{"formula": "shorted FeCAP made of (001)-oriented Pca21 Hf0.5Zr0.5O2 and Rh(111) electrodes", "case": "8 cation monolayers, chemically ordered, fcc Rh epitaxially strained to the ferroelectric, atomically sharp interfaces, monodomain, P referenced to the Fm-3m fluorite phase, layers counted along P", "xc": "r2SCAN+rVV10", "remark": "not checked against measurements; the electrode is strained by up to 5.4%", "density of states at the Fermi level in cation plane 7 [per eV per cation]": 0.0058, "density of states at the Fermi level in cation plane 8 [per eV per cation]": 0.081}
{"formula": "Cr(001)/P4mm-PbTiO3(001)/Cr(001) junction in short circuit", "case": "17 cation planes thick, ending in PbO, bcc Cr strained to fit the film, abrupt single-domain model, planes counted from the interface that the polarization points away from", "xc": "r2SCAN+rVV10", "remark": "not checked against measurements", "density of states at the Fermi level in cation plane 7 [per eV per cation]": 0.0014, "density of states at the Fermi level in cation plane 8 [per eV per cation]": 0.11, "density of states at the Fermi level in cation plane 9 [per eV per cation]": 0.0010, "density of states at the Fermi level in cation plane 10 [per eV per cation]": 0.086, "density of states at the Fermi level in cation plane 11 [per eV per cation]": 0.0011, "density of states at the Fermi level in cation plane 12 [per eV per cation]": 0.10}
{"formula": "slab of hexagonal wurtzite AlN(0001) in contact on both sides with the N-terminated surface of short-circuited MoN(0001) electrodes", "case": "ferroelectric thickness 8 cation layers, mismatch strain applied to NiAs-type MoN, abrupt junctions, one domain, layer 1 next to the electrode that P points away from", "xc": "r2SCAN+rVV10", "remark": "not checked against measurements; an electrode reconstructed", "density of states at the Fermi level in cation plane 7 [per eV per cation]": 0.0035, "density of states at the Fermi level in cation plane 8 [per eV per cation]": 0.0076}
{"formula": "shorted SrRuO3(001)/BaTiO3(001)/SrRuO3(001) MFM stack (tetragonal P4mm ferroelectric, RuO2 electrode termination)", "case": "17 cation planes thick, ending in BaO, cubic perovskite SrRuO3 strained to fit the film, abrupt single-domain model, with Pb in place of all the outermost cations at its top interface, polarized away from the top interface, planes counted from the interface that the polarization points away from", "xc": "r2SCAN+rVV10", "remark": "not checked against measurements", "density of states at the Fermi level in cation plane 7 [per eV per cation]": 1.5e-06, "density of states at the Fermi level in cation plane 8 [per eV per cation]": 2.6e-06, "density of states at the Fermi level in cation plane 9 [per eV per cation]": 1.5e-07, "density of states at the Fermi level in cation plane 10 [per eV per cation]": 1.4e-05, "density of states at the Fermi level in cation plane 11 [per eV per cation]": 1.4e-06, "density of states at the Fermi level in cation plane 12 [per eV per cation]": 0.00025}